Q: What does DFT (r2SCAN) give for MoTiSi4 (P4/mmm)?
A: The bulk modulus B_0 is 179 GPa.

Q: What does DFT (r2SCAN) give for Fe7GaAl4 (P-3m1)?
A: The net magnetization is 1.39 μB per atom.

Q: What does DFT-PBEsol give for LuScSe2 (P4/mmm)?
A: The rigidity modulus is 39 GPa and the Young's modulus (Y) is 103 GPa.

Task: estimate the hybrid DFT (HSE06) result for AlInO3 (P63/mmc) (temperature: 300, grain: 20).
Answer: phonon thermal conductivity in the direction of highest conductivity at room temperature from HSE06 Boltzmann transport calculations 28.72 W/(m·K), mean lattice contribution to the thermal conductivity at room temperature with all elements monoisotopic (Boltzmann equation, HSE06) 27.34 W/(m·K), four-phonon scattering rate normalized to the total rate for heat-carrying phonons at room temperature (BTE at the HSE06 level) 3.0 %, phonon MFP at 50% of cumulative κ_L at room temperature from the HSE06 Boltzmann transport equation 93.5 nm, HSE06 lattice thermal conductivity in the a direction at room temperature from the phonon BTE 28.72 W/(m·K) and lattice contribution to the thermal conductivity along b at room temperature (Boltzmann transport, HSE06 hybrid functional) 28.72 W/(m·K)

Task: estimate the DFT (r2SCAN) result for SrRh2O4 (P2/c).
Answer: rigidity modulus 44 GPa and Young's modulus (Y) 119 GPa

Q: What does vdW-DF3-opt2 give for Cs2Cl (P4/mmm)?
A: The volume is 59.8 Å^3/atom.

Task: estimate the DFT (r2SCAN) result for InNbO3 (Pm-3m).
Answer: volume 13.2 Å^3/atom

Q: What does r2SCAN+rVV10 give for Ge3Se2S (P-3m1)?
A: The bulk modulus B_0 is 33 GPa.

Task: estimate the DFT (r2SCAN) result for Mn9CoZn2N12 (P3m1).
Answer: volume 10.9 Å^3/atom

Task: estimate the HSE06+D3 result for SnGeO3 (R-3).
Answer: volume 14.2 Å^3/atom

Task: estimate the DFT (LDA) result for Zn4Au3Rb3 (P-3m1).
Answer: net magnetization 0.00 μB per atom

Task: estimate the DFT (r2SCAN) result for NiYH3 (Cmcm).
Answer: net magnetization 0.16 μB per atom